DFT results

formula	space group	case	functional	remark	result
NaNd₂IrO₆ (sodium neodymium iridium oxide)	No. 14	(010) slab, terminated by O over O	r²SCAN	4f moments left out	Ir magnetic moment (topmost sites, within atomic spheres) 0.75 μ_B
NaCuF₃ (sodium copper fluoride)	No. 14	(001) slab, terminated by Na over F	r²SCAN	-	Cu magnetic moment (topmost sites, within atomic spheres) 0.72 μ_B
SrMn(CO3)2	R-3	(0001) surface, ending in half a plane of Mn over CO3	r2SCAN+U	-	Mn magnetic moment (topmost sites, within atomic spheres) 3.99 μ_B
Cu₅Cr₂O₁₀ (copper chromium oxide)	No. 2	(010) slab, terminated by O (out of CuO) over O (out of CrO), Cr (out of CrO), O, Cu (out of CuO) and O	r²SCAN	-	Cu magnetic moment (topmost sites, within atomic spheres) 0.55 μ_B
CePdIn₄ intermetallic	No. 63	(001) slab, terminated by half a plane of CePdIn over In	r²SCAN	-	Ce magnetic moment (topmost sites, within atomic spheres) 1.09 μ_B
NiV₂O₆ (nickel vanadium oxide)	No. 2	(110) slab, terminated by O over half a plane of O, O, V and V₂O₂	r2SCAN+U	-	Ni magnetic moment (topmost sites, within atomic spheres) 1.64 μ_B
Ce2Pt2Cd	P4/mbm	(201) surface, ending in half a plane of Cd over Ce	r²SCAN	-	Ce magnetic moment (topmost sites, within atomic spheres) 1.06 μ_B
Sc₂WMn₃ intermetallic	No. 12	(001) slab, terminated by half a plane of Mn over Sc	r²SCAN	-	Mn magnetic moment (topmost sites, within atomic spheres) 3.92 μ_B; W magnetic moment (topmost sites, within atomic spheres) 0.35 μ_B